First-principles data

Formula	Case	Functional	Remark	Result
reaction AlH(Cp)* → AlH* + (Cp)* on Al-terminated NiAl(100)	-	r2SCAN+rVV10//rev-vdW-DF2	the same calculation in rev-vdW-DF2 missed its lab check; an adsorbate's ring lies on the surface, and has nearly left its metal; the barrier may be far too high, as the path may not begin at the reactant's lowest pose; no saddle, as the path falls straight to the products	energy of the proposed path's top above the adsorbed reactant 0.57 eV
the reaction Al(C2H5)(Cp)* → Al(C2H5)* + (Cp)* on Al-terminated D023-ZrAl3(110)	-	RPBE//rev-vdW-DF2	no saddle, as the path falls straight to the products; the top lies below the separated reactants or products	energy of the proposed path's top above the adsorbed reactant -0.09 eV
the reaction AlH2(Cp)* → AlH(Cp)* + H* on Al/Cu-terminated η2-CuAl(001) (axes b < c < a)	-	RPBE//rev-vdW-DF2	no saddle was found on the path; the top lies below the separated reactants or products	energy of the proposed path's top above the adsorbed reactant 0.20 eV; energy of the proposed path's top relative to the gas-phase reactant -1.10 eV
reaction Ru(dmbd)(CO)3* → Ru(dmbd)(CO)2* + CO* on Ru(10-15) precovered with 5.9 NH per nm²	1.69 nm² cell, dmbd: 2,3-dimethylbutadiene	rev-vdW-DF2	this method missed its lab check on clean surfaces' barriers; the layer rearranges into a higher form than its reference, and a lower one may exist; an adsorbed state may be short-lived; the barrier may be far too high, as the path may not begin at the reactant's lowest pose; the search may have missed a lower arrangement of the layer; the barrier may be far too high, as the top wasn't joined to the reactant; no saddle, as the path falls straight to the products	energy of the proposed path's top above the adsorbed reactant 0.56 eV
the reaction MoH2Cp2* → MoH2(Cp)* + (Cp)* on Mo(111)	-	r2SCAN+rVV10//rev-vdW-DF2	the same calculation in rev-vdW-DF2 missed its lab check; an adsorbate's ring lies on the surface, and has nearly left its metal; the barrier may be far too high, as the path may not begin at the reactant's lowest pose; it probably has a faster way to split; no saddle, as the path falls straight to the products	energy of the proposed path's top above the adsorbed reactant 1.34 eV
reaction CoCp(CO)2* → CoCp(CO)* + CO* on Co/Si-terminated CoSi(100) precovered with 2.6 N(CH3)2 per nm²	slab cell with a surface area of 1.56 nm²	r2SCAN+rVV10//rev-vdW-DF2	the same calculation in rev-vdW-DF2 missed its lab check on clean surfaces' barriers; the energy of spin polarization is rev-vdW-DF2's; an adsorbed state may be short-lived; no saddle, as the path falls straight to the products; the slab's lower magnetic state isn't used	energy of the proposed path's top above the adsorbed reactant 0.37 eV
elementary step N2O* → N2* + O* on EtCp-covered Rh(111) (1.9 EtCp nm⁻²)	slab cell with a surface area of 1.57 nm²	rev-vdW-DF2	this method missed its lab check on clean surfaces' barriers; no saddle was found on the path	energy of the proposed path's top above the adsorbed reactant 0.00 eV; energy of the proposed path's top above the separately adsorbed products 2.23 eV; energy of the proposed path's top relative to the gas-phase reactant -0.85 eV
TiSi2(131) surface step SiFI3(ad) → SiFI2(ad) + I(ad) (Strukturbericht C54, Si/Ti-terminated, cell edges a < b < c)	-	optB88-vdW//rev-vdW-DF2	the same calculation in rev-vdW-DF2 missed its lab check; an adsorbate has partly split; close to its periodic image, so may depend on the cell's size; it probably has a faster way to split; no saddle, as the path falls straight to the products; the top lies below the separated reactants or products	energy of the proposed path's top above the adsorbed reactant -0.04 eV
dissociation of adsorbed SiH3SiH2SiH2 to adsorbed SiH2SiH2 and SiH3 on Si-terminated HfSi(210) (lattice constants b < c < a)	-	rev-vdW-DF2	this method missed its lab check; an adsorbate has partly split; no saddle was found on the path	energy of the proposed path's top above the adsorbed reactant 0.39 eV
SiH3CH3* scission to SiH2CH3* + H* over Ni-terminated δ-phase Ni2Si (100) (lattice axes b < a < c) carrying 5.7 preadsorbed CO per nm²	slab cell with a surface area of 1.05 nm²	optB88-vdW//rev-vdW-DF2	the same calculation in rev-vdW-DF2 missed its lab check on clean surfaces' barriers; the layer rearranges into a higher form than its reference, and a lower one may exist; no saddle was found on the path; the top lies below the separated reactants or products	energy of the proposed path's top above the adsorbed reactant 0.06 eV; energy of the proposed path's top above the separately adsorbed products 0.00 eV; energy of the proposed path's top relative to the gas-phase reactant -1.28 eV; energy of the proposed path's top less that on the clean surface, both relative to the gas 0.18 eV
Hf(NH2)Cl4* → Hf(HCl)(NH)Cl3* on Hf/N-terminated HfN(100)	-	RPBE//rev-vdW-DF2	no saddle was found on the path	energy of the proposed path's top above the adsorbed reactant 1.82 eV
decomposition of Al(CH3)3* to Al(CH3)2* + CH3* on PF3-covered Al/Co-terminated CoAl(110) at 3.3 PF3/nm²	slab cell with a surface area of 0.91 nm²	r2SCAN+rVV10//rev-vdW-DF2	the same calculation in rev-vdW-DF2 missed its lab check on clean surfaces' barriers; it may split as it lands; the energy of spin polarization is rev-vdW-DF2's; no saddle, as the path falls straight to the products; the slab's lower magnetic state isn't used; DFT didn't follow the whole path	energy of the proposed path's top above the adsorbed reactant 0.31 eV